DFT results

At the PBEsol level, CdHg2Te3 (Cmc21) shows a polycrystalline transverse sound velocity of 1.371 km/s and a Θ_D (elastic) of 141.1 K.

At the PBEsol level, ScInSi2O7 (Imma) shows a polycrystalline transverse sound velocity of 4.912 km/s and a Θ_D (elastic) of 773.1 K.

At the PET-OMat-S (machine-learned potential) level, Sc2V2AsP3O16 (Cm) shows a polycrystalline transverse sound velocity of 4.007 km/s and a Θ_D (elastic) of 578.2 K.

At the Stillinger-Weber (force field) level, HgZn4Se2S2Te (Pm) shows a polycrystalline transverse sound velocity of 2.194 km/s and a Θ_D (elastic) of 255.9 K.

At the r²SCAN level, Ca₃ZnCd₃ (Imm2, orthorhombic) shows a polycrystalline transverse sound velocity of 1.954 km/s and a Θ_D (elastic) of 216.2 K.

At the Stillinger-Weber (force field) level, ZnHg5Te6 (P31m) shows a polycrystalline transverse sound velocity of 1.405 km/s and a Θ_D (elastic) of 146.9 K.

According to r²SCAN, HfNi₆Zn (P6̄m2, hexagonal) has a polycrystalline transverse sound velocity of 2.390 km/s and a Θ_D (elastic) of 351.0 K.

According to MACE-MPA-0 (machine-learned potential), ordered Sn₀.₂₅Si₀.₅Ge₀.₂₅Se₂ (C2, monoclinic) has a polycrystalline transverse sound velocity of 1.635 km/s and a Θ_D (elastic) of 175.1 K.

According to PBEsol, Co3CuAl2 (P4mm) has a polycrystalline transverse sound velocity of 3.483 km/s and a Θ_D (elastic) of 514.8 K.

According to optPBE-vdW, IrPTe (P2₁/c, monoclinic) has a polycrystalline transverse sound velocity of 2.925 km/s and a Θ_D (elastic) of 355.8 K.

According to PBEsol, Tl₂HfCl₄I₂ (C2/m, monoclinic) has a polycrystalline transverse sound velocity of 0.947 km/s and a Θ_D (elastic) of 100.5 K.

According to PET-MAD-S 1.6 (machine-learned potential), BaZn₂Al₄Ga (Immm, orthorhombic) has a polycrystalline transverse sound velocity of 2.792 km/s and a Θ_D (elastic) of 340.6 K.

At the PET-OMAD-S (machine-learned potential) level, ordered Hg₀.₄Zn₀.₆Se₀.₆S₀.₂Te₀.₂ (Pm, monoclinic) shows a polycrystalline transverse sound velocity of 1.730 km/s and a Θ_D (elastic) of 197.1 K.

At the MACE-MPA-0 (machine-learned potential) level, LaPd₃RhHg (R3m, rhombohedral) shows a polycrystalline transverse sound velocity of 1.721 km/s and a Θ_D (elastic) of 216.1 K.

At the SevenNet-l3i5 (machine-learned potential) level, Cr₁₂Ir₃Rh (Fm3̄, cubic) shows a polycrystalline transverse sound velocity of 2.378 km/s and a Θ_D (elastic) of 344.7 K.

At the EAM (force field) level, FeAg₄Pd₂Cu₂ (Cm, monoclinic) shows a polycrystalline transverse sound velocity of 1.959 km/s and a Θ_D (elastic) of 266.5 K.